{"compound": "Ge(OH)3–OGe(OH)3 + H3O⁺(aq) (Ge–O acid hydrolysis, GeO2 cluster model)", "system": "extra explicit waters: 4, etchant: 1 M, mechanism: associative", "method": "LC-ωPBE-D3(BJ)/SMD//B3LYP-D4", "remark": "this method missed its lab check; in ωB97M-V/SMD it lies below a neighboring minimum, so is no barrier from that side; probably too high, as the hydronium must stay beside the bond", "ΔG of TS2 vs. separated reactants (H transfer, 25 °C) [kJ/mol]": 37.9, "G(TS3, H transfer) − G(isolated reactants) at 25 °C [kJ/mol]": 36.1}
{"compound": "In-O scission by HO2⁻(aq) (no O-O scission in the anion, In2O3 modeled as the cluster In(OH)2(H2O)-OIn(OH)2(H2O))", "system": "pathway with the entering group first bound to the metal, at 1 M etchant with 3 more explicit waters", "method": "r2SCAN-D4/SMD//B3LYP-D4", "remark": "this method missed its lab check; in ωB97M-V/SMD it lies below a neighboring minimum, so is no barrier from that side; includes the metal's uptake of water; the metal may hold too few waters; forms with a further bridge, which can be much lower, were left out", "ΔG of TS2 vs. separated reactants (H transfer, 25 °C) [kJ/mol]": -91.5}
{"compound": "Si-Si bond-breaking attack of HF2⁻(aq) on the SiH2(SiH3)-SiH3 cluster model of silicon", "system": "extra explicit waters: 6, etchant: 1 M, mechanism: associative", "method": "PBE0-D3(BJ)/SMD//B3LYP-D4", "remark": "this method missed its lab check; no saddle was found, so a constrained structure stands in for it", "G_TS2 − ΣG(isolated reactants) at 25 °C (cleavage of the Si–Si bond and transfer of H) [kJ/mol]": 115.8, "relative Gibbs energy of TS3 at 25 °C (Si-F bond formation and H transfer, separated reactants = 0) [kJ/mol]": 118.3}
{"compound": "the aqueous cleavage of the Si-O bond of Si(OH)2F-OH by HF2⁻ with NH4⁺", "system": "3 further explicit waters, etchant at 1 mol/L, its parts already together, associative path", "method": "PBE0-D3(BJ)/SMD//B3LYP-D4", "remark": "this method missed its lab check; in ωB97M-V/SMD it lies below a neighboring minimum, so is no barrier from that side", "ΔG of TS2 vs. separated reactants (H transfer, 25 °C) [kJ/mol]": 13.1}
{"compound": "aqueous-phase oxidation by peroxyacetic acid of the Si-Si bond in silicon modeled as a Si(OH)3-SiH(SiH3)2 cluster", "system": "with 3 extra water molecules treated explicitly, 1 mol L⁻¹ etchant, oxidation via a multistep mechanism", "method": "LC-ωPBE-D3(BJ)/SMD//B3LYP-D4", "remark": "this method missed its lab check; in ωB97M-V/SMD it lies below a neighboring minimum, so is no barrier from that side", "ΔG of TS2 vs. separated reactants (H transfer, 25 °C) [kJ/mol]": 56.3}
{"compound": "B-O cleavage by aqueous HF2⁻ etchant in a B(OH)2-OSi(OH)3 cluster model of BSG (borosilicate glass)", "system": "extra explicit waters: 6, etchant: 1 M, mechanism: associative", "method": "ωB97M-V/SMD//B3LYP-D4", "remark": "this method missed its lab check; in ωB97M-V/SMD it lies below a neighboring minimum, so is no barrier from that side", "ΔG of TS2 vs. separated reactants (H transfer, 25 °C) [kJ/mol]": 11.5}
{"compound": "In–As bond cleavage in InCl2(H2O)-AsH2 (a cluster model of InAs) by OH⁻ in aqueous solution", "system": "hydrolysis reaction, 3 additional explicit waters, etchant concentration 1 mol/L", "method": "ωB97M-V/C-PCM//B3LYP-D4", "remark": "this method missed its lab check; in ωB97M-V/SMD it lies below a neighboring minimum, so is no barrier from that side; includes the metal's uptake of water; the metal may hold too few waters", "ΔG_TS2 relative to the free reactants (In-As breaking, T = 25 °C) [kJ/mol]": -22.0}
{"compound": "F⁻-induced Si–C bond scission in SiF3–CH3 (low-k SiCOH cluster model) in aqueous solution", "system": "extra explicit waters: 6, etchant: 1 M, mechanism: associative", "method": "LC-ωPBE-D3(BJ)/SMD//B3LYP-D4", "remark": "this method missed its lab check; in ωB97M-V/SMD it lies below a neighboring minimum, so is no barrier from that side; the vibrations don't confirm a saddle", "relative free energy of TS2 at 25 °C (Si-O bond formation, separated reactants taken as zero) [kJ/mol]": 12.9}